(10$\bar{1}$3) hexagonal AuMgLi$_{4}$ surface (P6/mmm) by r2SCAN → specific surface energy 0.64 J m⁻²
kermesite (antimony oxysulfide) by HSE06 → theoretical minimum direct energy gap 1.96 eV
tetragonal AlIn$_{2}$Sb$_{3}$ (I$\bar{4}$m2) by r2SCAN → theoretical bandgap 0.62 eV
triclinic tungsten(VI) nitride chloride (WNCl$_{3}$) (P$\bar{1}$) by HSE06+D3 → theoretical minimum direct energy gap 2.97 eV, mass per unit volume 4.20 g/cc, energy above the convex hull of competing phases 25 meV atom⁻¹
tetragonal Ga$_{2}$CuAsS$_{2}$ (I$\bar{4}$m2) by Boltzmann equation in r2SCAN → off-diagonal share of the lattice thermal conductivity at 300 K from r2SCAN Boltzmann transport 1.10 %, highest-to-lowest directional ratio of lattice thermal conductivity κ$_{l}$ at 300 K obtained by solving the BTE with r2SCAN force constants 1.54, smallest eigenvalue of the κ$_{L}$ tensor at 300 K (r2SCAN-BTE) 7.45 W/(m·K), ⟨Γ/ω⟩ (phonon BTE, r2SCAN, 300 K) 1.75 %, avg. lattice thermal conductivity (LTC) at 300 K with the r2SCAN meta-GGA 10.13 W/(m·K)
monoclinic VBa$_{2}$Br$_{6}$ (P2$_{1}$/c) by r2SCAN+rVV10 (remark: without scattering by spins) → r2SCAN phonon thermal conductivity in the a direction at 300 K from Boltzmann transport theory 0.68 W/(m·K), lattice thermal conductivity along the b axis at 300 K (BTE, r2SCAN) 0.78 W/(m·K), r2SCAN BTE lattice thermal conductivity along c at 300 K 0.80 W/(m·K), mean κ$_{lat}$ at 300 K with no phonon–isotope scattering (r2SCAN phonon BTE) 0.80 W/(m·K), maximum directional lattice thermal conductivity at 300 K from the Boltzmann transport equation with r2SCAN 0.96 W/(m·K)
sulvanite-type copper tantalum telluride by HSE06 → κ$_{L}$ along a at 300 K (HSE06, BTE) 4.01 W/(m·K), κ$_{L}$ along b at 300 K (BTE, HSE06) 4.01 W/(m·K), lattice part of the thermal conductivity parallel to c at 300 K (Boltzmann transport theory, HSE06 hybrid DFT) 4.01 W/(m·K), Λ at κ$_{cum}$/κ$_{L}$ = 0.5 (HSE06 phonon BTE, 300 K) 77.5 nm, κ$_{L}$,avg (300 K, isotopically pure, BTE, HSE06) 4.06 W/(m·K), proportion of heat-carrying phonon scattering due to 4-phonon interactions at 300 K (Peierls-Boltzmann equation, HSE06 hybrid functional) 9.9 %
Hf3TaRu4 (P4/mmm) by r2SCAN → B$_{0}$ 222 GPa
2H-gallium monoarsenide by MPB, on r2SCAN with the gap of HSE06 (remark: the shortest wavelength that was tried) → minimum wavelength for anomalous GVD in a waveguide 1022 nm
tetragonal HgCuAgGeSe$_{4}$ (I$\bar{4}$) by HSE06 → theoretical bandgap 0.42 eV
orthorhombic Al$_{10}$Rh$_{2}$Nd (Cmcm) by r2SCAN → min. plasma freq. over all directions 2.43 eV, plasma frequency maximized over polarization directions 3.04 eV, plasma energy along the a direction 2.65 eV, plasma frequency along the b axis 2.43 eV, unscreened plasma frequency along c 3.04 eV, root-mean-square band velocity at E$_{F}$ 4.04 10⁵ m/s
YCuS2 (Pnma) by AMSET without the carriers' screening of phonons (r2SCAN's bands fitted to HSE06's, with spin-orbit coupling) → ratio of POP to total scattering rate for electrons in the pristine crystal at T = 600 K 98 %, n-type power factor anisotropy at 600 K (AMSET, best-axis peak over worst-axis value at the same doping) 64.4, AMSET power factor at 600 K and optimal electron doping along the most favourable axis 32.2 μW/(cm K²), electrical conductivity at an electron concentration of 10¹⁹ cm⁻³ and 600 K (AMSET) 10 S/cm, electron drift mobility μ computed using AMSET at a carrier density of 10¹⁹ cm⁻³ and 600 K 6 cm² V⁻¹ s⁻¹
BaSiF6 (R-3m) by HSE06 → theoretical minimum direct energy gap 10.16 eV, theoretical band gap in the presence of spin-orbit coupling 10.17 eV
tetragonal Hg$_{3}$CuSe$_{4}$ (I$\bar{4}$2m) by r2SCAN → E$_{f}$ -0.21 eV/atom
cubic MnCu$_{4}$Se$_{4}$ (P$\bar{4}$3m) by r2SCAN → modulus of elasticity in shear 26 GPa, modulus of elasticity 70 GPa
orthorhombic magnesium hydroxide fluoride (Mg(OH)F) (Pnma) by HSE06 → net spin moment 0.00 μB/atom
orthorhombic Mo$_{2}$V$_{2}$MgS$_{8}$ (Imm2) by HSE06 → theoretical bandgap 1.40 eV
monoclinic NbMg$_{2}$N$_{3}$ (C2/c) by HSE06 → theoretical bandgap 2.31 eV
rhombohedral Al$_{4}$CdAs$_{4}$S (R3m) by a fit to the RPA's screening (on r2SCAN's bands) → screening parameter μ 1.18 Å⁻¹
BaMn2(PO4)2 (R-3), temperature: 300, mass of: Ba, mass: 40.0 by Boltzmann equation in r2SCAN+U, with Ba's mass set to 40 (remark: without scattering by spins) → lattice thermal conductivity along the b axis at 300 K (BTE, r2SCAN+U) with the atomic mass of one element modified 3.60 W/(m·K), lattice thermal conductivity along the c axis at 300 K (BTE, r2SCAN+U, one element's mass altered) 1.73 W/(m·K)
(1 1 2) tetragonal W$_{4}$Ta$_{3}$ surface (I4/mmm) by r2SCAN → work function φ 4.36 eV
BaRh2Si9 (C2/c) by HSE06 → Λ at κ$_{cum}$/κ$_{L}$ = 0.5 (HSE06 phonon BTE, 300 K) 79.9 nm, proportion of heat-carrying phonon scattering due to 4-phonon interactions at 300 K (Peierls-Boltzmann equation, HSE06 hybrid functional) 4.8 %
Y2Te3 (Fddd), temperature: 300 by HSE06 → lattice part of the thermal conductivity parallel to c at 300 K (Boltzmann transport theory, HSE06 hybrid DFT) 2.42 W/(m·K)
lacunar spinel Nb$_{4}$GaS$_{8}$ by r2SCAN → mass per unit volume 4.59 g/cc, energy above the convex hull of competing phases 22 meV atom⁻¹, cohesive energy 5.21 eV/atom, N(E$_{F}$) 0.50 per eV per atom